{"compound": "a (111) superlattice of perovskite CaTiO3 and CaZrO3", "system": "2 and 2 cation planes in turn, stress-free, space group Pc, pseudocubic axes a ≤ b ≤ c, single domain at 0 K and fixed strain", "method": "r²SCAN+rVV10 with PBEsol's Born charges and ε∞", "remark": "this method missed its lab check; r2SCAN+rVV10 overestimates undoped CaTiO3's permittivity", "static relative permittivity εr (lowest principal value)": 65.8, "middle eigenvalue of the static dielectric tensor": 85.3, "highest principal value of the static permittivity tensor": 94.7}
{"compound": "perovskite CaTiO3 with 1 Cd for Ca in 8 formula units", "system": "stress-free, space group Pm, pseudocubic axes a ≤ b ≤ c, single domain at 0 K and fixed strain", "method": "LDA", "remark": "the same calculation in r2SCAN+rVV10 missed its lab check; the perovskite cell's tilts and polarity may come from its cation order; the cell is polar, so this may be a frozen ferroelectric's response; r2SCAN+rVV10 overestimates undoped CaTiO3's permittivity", "static relative permittivity εr (lowest principal value)": 117, "middle eigenvalue of the static dielectric tensor": 142, "highest principal value of the static permittivity tensor": 159}
{"compound": "Pb-substituted perovskite BaTiO3 (1 Pb on Ba sites per 8 formula units)", "system": "sp. gr. R3m, zero-stress lattice held fixed, one domain at 0 K, pseudocubic a, b, c from shortest to longest", "method": "r²SCAN+rVV10 with PBEsol's Born charges and ε∞", "remark": "this method missed its lab check; the cell is polar, so this may be a frozen ferroelectric's response", "static relative permittivity εr (lowest principal value)": 32.4, "middle eigenvalue of the static dielectric tensor": 80.6, "highest principal value of the static permittivity tensor": 80.6}
{"compound": "KTaO3 crystallized in a perovskite lattice", "system": "(110) film at -2% biaxial strain, space group Cmmm, pseudocubic axes a ≤ b, single domain at 0 K and fixed strain", "method": "r²SCAN+rVV10 with PBEsol's Born charges and ε∞", "remark": "this method missed its lab check; a very soft mode makes the permittivity uncertain normal to the film; functionals disagree on whether it's polar; the soft mode is very sensitive to the pseudopotentials", "static relative permittivity εr (lowest principal value)": 47.8, "middle eigenvalue of the static dielectric tensor": 229, "highest principal value of the static permittivity tensor": 620}
{"compound": "TiO2/SiO2 superlattice (rutile phase, (101) stacking)", "system": "stress-free stack of alternating 3- and 1-cation-plane slabs, P21/c, ideal rutile coordinate system, evaluated for one domain at 0 K and constant strain", "method": "LDA", "remark": "the same calculation in r2SCAN+rVV10 missed its lab check; undoped rutile TiO2 comes out much too soft", "static relative permittivity εr (lowest principal value)": 70.2, "middle eigenvalue of the static dielectric tensor": 76.3, "highest principal value of the static permittivity tensor": 92.5}
{"compound": "perovskite BaTiO3 with 1 Bi for Ba and 1 Na for Ba in 8 formula units", "system": "lowest arrangement found, stress-free, space group Cm, pseudocubic axes a ≤ b ≤ c, single domain at 0 K and fixed strain", "method": "PBEsol", "remark": "the same calculation in r2SCAN+rVV10 missed its lab check; a very soft mode makes the permittivity uncertain along one axis; functionals give different space groups; the cell is polar, so this may be a frozen ferroelectric's response", "static relative permittivity εr (lowest principal value)": 21.5, "middle eigenvalue of the static dielectric tensor": 350, "highest principal value of the static permittivity tensor": 407}
{"compound": "(111)-oriented BaTiO3/BaZrO3 perovskite superlattice", "system": "stress-free R-3m phase, 2/2 cation-plane repeat, pseudocubic a ≤ b ≤ c, monodomain, clamped (constant strain) at 0 K", "method": "LDA", "remark": "the same calculation in r2SCAN+rVV10 missed its lab check; functionals disagree on whether it's polar", "static relative permittivity εr (lowest principal value)": 125, "middle eigenvalue of the static dielectric tensor": 520, "highest principal value of the static permittivity tensor": 520}
{"compound": "Sr4Ti3O10:Ca (Ruddlesden-Popper structure, 2 Ca in place of Sr per 2 f.u.)", "system": "lowest arrangement found, stress-free, space group Pc, the ideal Ruddlesden-Popper cell's axes a ≤ b, single domain at 0 K and fixed strain", "method": "r²SCAN+rVV10 with PBEsol's Born charges and ε∞", "remark": "this method missed its lab check; the Ruddlesden-Popper cell can't hold tilts that may lower it; the cell is polar, so this may be a frozen ferroelectric's response", "static relative permittivity εr (lowest principal value)": 38.3, "middle eigenvalue of the static dielectric tensor": 138, "highest principal value of the static permittivity tensor": 154}
{"compound": "Sr5Ti4O13:Ba (Ruddlesden-Popper structure, 4 Ba in place of Sr per 2 f.u.)", "system": "lowest arrangement found, stress-free, space group Fmm2, the ideal Ruddlesden-Popper cell's axes a ≤ b, single domain at 0 K and fixed strain", "method": "PBEsol", "remark": "the same calculation in r2SCAN+rVV10 missed its lab check; functionals disagree on how polar it is; the cell is polar, so this may be a frozen ferroelectric's response", "static relative permittivity εr (lowest principal value)": 57.5, "middle eigenvalue of the static dielectric tensor": 168, "highest principal value of the static permittivity tensor": 241}
{"compound": "Al/Nb co-substituted Sr5Ti4O13 (Ruddlesden-Popper phase, 1 Al and 1 Nb replacing Ti in 2 f.u.)", "system": "lowest-energy ordering found, zero-stress cell, space group C2, in-plane axes of the ideal RP cell labeled a ≤ b, single domain at 0 K under fixed strain", "method": "LDA", "remark": "the same calculation in r2SCAN+rVV10 missed its lab check", "static relative permittivity εr (lowest principal value)": 31.0, "middle eigenvalue of the static dielectric tensor": 117, "highest principal value of the static permittivity tensor": 121}
{"compound": "(Bi + F)-doped rutile TiO2 (16-f.u. cell, 1 Ti replaced with Bi, 1 O replaced with F)", "system": "lowest-energy configuration found, zero stress, Fmm2, ideal rutile axes a ≤ b, single domain at 0 K, clamped strain", "method": "LDA", "remark": "the same calculation in r2SCAN+rVV10 missed its lab check; the rutile cell can't hold a distortion that may lower it; a very soft mode makes the permittivity uncertain along one axis; functionals disagree on whether it's polar; the cell is polar, so this may be a frozen ferroelectric's response; undoped rutile TiO2 comes out much too soft", "static relative permittivity εr (lowest principal value)": 47.9, "middle eigenvalue of the static dielectric tensor": 253, "highest principal value of the static permittivity tensor": 670}